r2SCAN molecular dynamics gives one impact of a neutral 35 eV Ar atom on clean monoclinic HfO$_{2}$($\bar{1}$11) surface (incident along the normal, aimed at a point 0.1 Å from the highest atom, which is O, on a line that passes 0.10 Å from O at the top and 1.82 Å from Hf 0.9 Å below the top, slab at 0 K) (remark: one trajectory, not a mean) a residual kinetic energy of the retained atoms when the run ends at 295 fs of 11.56 eV, a potential energy change at the end of the simulation (295 fs) of 14.07 eV and an energy lost to the surrounding solid (modeled as damping) by the end of the simulation at 295 fs of 9.21 eV.
r2SCAN molecular dynamics gives one impact of a neutral 25 eV Ar atom on rearranged form of amorphous SiO2 with F (incident along the normal, on a line that passes 0.81 Å from F at the top and 1.47 Å from Si 1.3 Å below the top, slab at 0 K) (remark: the total energy wasn't well conserved; one trajectory, not a mean; a learned potential made the glass) a residual kinetic energy of the retained atoms when the run ends at 588 fs of 4.32 eV, a potential energy change at the end of the simulation (588 fs) of 6.60 eV and an energy lost to the surrounding solid (modeled as damping) by the end of the simulation at 588 fs of 14.57 eV.
r2SCAN molecular dynamics predicts that one impact of a neutral 25 eV He atom on clean W(100) (incident along the normal, on a line that passes 1.46 Å from W at the top and 1.59 Å from W at the top, slab at 0 K) (remark: one trajectory, not a mean) has a residual kinetic energy of the retained atoms when the run ends at 257 fs of 4.07 eV, a potential energy change at the end of the simulation (257 fs) of 5.89 eV and an energy lost to the surrounding solid (modeled as damping) by the end of the simulation at 257 fs of 1.20 eV.
r2SCAN molecular dynamics gives one impact of a neutral 6.8 eV Xe atom on bare Pt(111) (incident at 30° from the normal, on a line that passes 1.38 Å from Pt at the top and 1.69 Å from Pt at the top, slab at 0 K) (remark: one trajectory, not a mean) a residual kinetic energy of the retained atoms when the run ends at 419 fs of 1.54 eV, a potential energy change at the end of the simulation (419 fs) of 1.44 eV and an energy lost to the surrounding solid (modeled as damping) by the end of the simulation at 419 fs of 1.29 eV.
r2SCAN molecular dynamics predicts that one impact of a neutral 14 eV Ar atom on graphite (0001) substrate (45° off-normal incidence, aimed along a line 1.90 Å from one top-layer C atom and 0.92 Å from another, substrate temperature 0 K) (remark: one trajectory, not a mean) has a residual kinetic energy of the retained atoms when the run ends at 174 fs of 4.46 eV, a potential energy change at the end of the simulation (174 fs) of 2.20 eV and an energy lost to the surrounding solid (modeled as damping) by the end of the simulation at 174 fs of 1.40 eV.
r2SCAN molecular dynamics predicts that one impact of a neutral 25 eV Ar atom on single MoS$_{2}$ sheet (incident along the normal, aimed at a point 0.1 Å from the highest Mo atom, on a line that passes 1.77 Å from S at the top and 1.80 Å from S at the top, slab at 0 K) (remark: one trajectory, not a mean) has a residual kinetic energy of the retained atoms when the run ends at 396 fs of 5.98 eV, a potential energy change at the end of the simulation (396 fs) of 12.54 eV and an energy lost to the surrounding solid (modeled as damping) by the end of the simulation at 396 fs of 1.87 eV.
r2SCAN molecular dynamics predicts that one impact of a neutral 50 eV Ar atom on Si(100)-(2×1) with Cl-saturated dimers (1 Cl on each dimer Si) (incident at 75° from the normal, on a line that passes 1.52 Å from Cl 1.9 Å above the top and 0.90 Å from Cl 1.9 Å above the top, slab at 0 K) (remark: one trajectory, not a mean) has a residual kinetic energy of the retained atoms when the run ends at 430 fs of 3.42 eV, a potential energy change at the end of the simulation (430 fs) of 2.92 eV and an energy lost to the surrounding solid (modeled as damping) by the end of the simulation at 430 fs of 2.53 eV.
r2SCAN molecular dynamics predicts that one impact of a neutral 25 eV Ar atom on bare Cu(111) (incident along the normal, aimed at a point 0.1 Å from the middle of the widest gap between the top atoms, on a line that passes 1.36 Å from Cu at the top and 1.47 Å from Cu at the top, slab at 0 K) (remark: one trajectory, not a mean) has a residual kinetic energy of the retained atoms when the run ends at 244 fs of 7.05 eV, a potential energy change at the end of the simulation (244 fs) of 6.37 eV and an energy lost to the surrounding solid (modeled as damping) by the end of the simulation at 244 fs of 9.16 eV.
r2SCAN molecular dynamics predicts that one impact of a neutral 25 eV Ar atom on clean Si$_{0.5}$Ge$_{0.5}$(100) with the p(2×2) buckled-dimer reconstruction (incident along the normal, on a line that passes 0.68 Å from Ge 4.4 Å below the top and 1.25 Å from Si 5.8 Å below the top, slab at 0 K) (remark: the slab is thin for this impact; one trajectory, not a mean) has a residual kinetic energy of the retained atoms when the run ends at 497 fs of 3.39 eV, a potential energy change at the end of the simulation (497 fs) of 9.57 eV and an energy lost to the surrounding solid (modeled as damping) by the end of the simulation at 497 fs of 9.90 eV.
r2SCAN molecular dynamics predicts that one impact of a neutral 35 eV Ar atom on bare MgO(100) slab (incident along the normal, on a line that passes 1.09 Å from O at the top and 1.11 Å from Mg at the top, slab at 0 K) (remark: the total energy wasn't well conserved; one trajectory, not a mean) has a residual kinetic energy of the retained atoms when the run ends at 260 fs of 9.69 eV, a potential energy change at the end of the simulation (260 fs) of 11.11 eV and an energy lost to the surrounding solid (modeled as damping) by the end of the simulation at 260 fs of 7.91 eV.
r2SCAN molecular dynamics predicts that one impact of a neutral 25 eV H atom on clean Ru(0001) (incident perpendicular to a 0 K slab, targeted 0.1 Å from the uppermost Ru atom, undeflected path passing 0.10 Å from a top Ru atom and 1.48 Å from one 2.0 Å below the top) (remark: the pseudopotentials make the closest collision's repulsion too high; the error in the total energy is over a tenth of the energy lost; one trajectory, not a mean; leaves out the loss to the electrons, which may be larger) has a residual kinetic energy of the retained atoms when the run ends at 70 fs of 0.44 eV, a potential energy change at the end of the simulation (70 fs) of 0.53 eV and an energy lost to the surrounding solid (modeled as damping) by the end of the simulation at 70 fs of 0.00 eV.
r2SCAN molecular dynamics gives one impact of a neutral 5 eV H atom on bare Mo(110) (incident along the normal, aimed at a point 0.1 Å from the highest Mo atom, on a line that passes 0.10 Å from Mo at the top and 1.47 Å from Mo 2.1 Å below the top, slab at 0 K) (remark: the error in the total energy is over a tenth of the energy lost; one trajectory, not a mean; leaves out the loss to the electrons, which may be larger) a residual kinetic energy of the retained atoms when the run ends at 74 fs of 0.06 eV, a potential energy change at the end of the simulation (74 fs) of 0.13 eV and an energy lost to the surrounding solid (modeled as damping) by the end of the simulation at 74 fs of 0.00 eV.